Calculated properties

compound	space group	functional	computed widest gap near the Fermi level [eV]	computed gap between filled and empty levels [eV]
TlSnCl$_{3}$ (thallium trichlorostannate)	P$\bar{1}$	rVV10	2.551	2.551